Simulation summary

binary-encounter-Bethe (BEB) theory on Hartree-Fock orbitals with an ωB97M-V threshold predicts that gaseous Hf(NMe2)3(NSi2H6) (name: tris(dimethylamido)(disilylamido)hafnium) (remark: not checked against measurements) has a total electron-impact ionization cross section at 8 eV of 0.00830 Å², a total electron-impact ionization cross section at 10 eV of 0.569 Å², a total electron-impact ionization cross section at 12 eV of 1.68 Å², a total electron-impact ionization cross section at 15 eV of 4.87 Å², a total electron-impact ionization cross section at 20 eV of 12.7 Å² and a total electron-impact ionization cross section at 30 eV of 24.7 Å².
LAK on r2SCAN geometries predicts that an O atom (bonded to 3 Ga; 2.05 Å from the defect) at an O vacancy with one H 2.8 Å away (charge -1; as H on metal; the missing O was bonded to 3 Ga; the metals nearest to the vacant site are Ga at 1.5 Å, Ga at 1.6 Å, Ga at 2.5 Å, Zn at 3.3 Å and Zn at 3.7 Å) in a-GaZnO (Ga:Zn = 1:2) (remark: such values missed their lab check; a learned potential made the glass; metals trap two of the electrons, and in HSE06 such forms are almost never as stable as charge +1) has a quadrupole coupling C_Q of ¹⁷O of 5.28 MHz.